Computed values

r²SCAN run on WMnO4 (Cmcm) (remark: not the ground state; doubtful) finished: ΔHf = -2.2 eV/atom; vs measured: WMnO4 (monoclinic, P2/c): formation enthalpy = -1305 kJ/mol (298 K)
r²SCAN run on Ga4P2SbAs (Cm), 1/1 superlattice finished: average nearest-neighbor distance around As (CN = 4) = 2.464 Å, average nearest-neighbor distance around Sb (CN = 4) = 2.569 Å
HSE06 run on MgCdZn2Se4 (Pmm2) finished: hole effective mass mh* harmonically averaged over directions = 0.396 m_0
PBEsol run on ZrNb2N (P4/nmm) finished: density of states within about 0.4 eV of the Fermi energy = 0.780 states/eV per atom
PBEsol run on B1 PbS finished: incompressibility = 60 GPa; vs measured: bulk modulus = 52.88 GPa (galena, 298 K)
r2SCAN+D3(BJ) run on Ca2Pd2Ga (Fdd2) (remark: doubtful: it includes the strain energy of another functional's geometry) finished: ΔHf = -0.8 eV/atom
r²SCAN run on Pd2Al (I4/mcm) finished: calculated VBM–CBM gap = 0.0 eV
PBEsol run on SrCaPd4Al2 (P2_1/m), 2/2 superlattice finished: cell volume per atom = 21 Å³/atom
PET-OMat-S (machine-learned potential) run on HfVFeNi (P4mm) finished: elastic tensor component C44 = 44.13 GPa, maximum zone-centre vibrational frequency of the computational cell = 263.6 cm⁻¹, Voigt-Reuss-Hill Poisson ratio ν_VRH = 0.364, longitudinal acoustic velocity (polycrystalline average) = 4.774 km/s, transverse wave speed cT in a polycrystalline solid = 2.209 km/s, ΘD (elastic) = 308.9 K
PET-OMat-S (machine-learned potential) run on In2Al2PNSb2 (P-4m2), 2/2 superlattice finished: ΔHf = -0.1 eV/atom
PBEsol run on tetragonal AgInS2 (remark: doubtful: the gap is so narrow that the bands may be inverted) finished: hole effective mass mh* harmonically averaged over directions = 0.150 m_0
BEEF-vdW run on D022 NbPd3 finished: density of states within about 0.4 eV of the Fermi energy = 0.528 states/eV per atom
SevenNet-l3i5 (machine-learned potential) run on TiCo2AsP (P-3m1), 2/2 superlattice finished: incompressibility = 151 GPa
PBEsol run on Y2SnGe (C2/m), 4/4 superlattice finished: ΔHf = -0.9 eV/atom
PBEsol+DMFT run on TaVSi4 (P4/nmm), 2/2 superlattice finished: largest screened d-shell local moment in the paramagnetic phase = 0.157 Bohr magnetons, highest instantaneous on-site magnetic moment of the d electrons = 1.839 Bohr magnetons, quasiparticle mass renormalization = 1.113
PBEsol run on ScCoC2 (Amm2) finished: cell length a = 3.204 Å, b-axis length = 4.424 Å, lattice parameter c = 5.759 Å, density = 5.205 g/cm3, ⟨dNN⟩ = 1.769 Å, mean C NN distance = 1.372 Å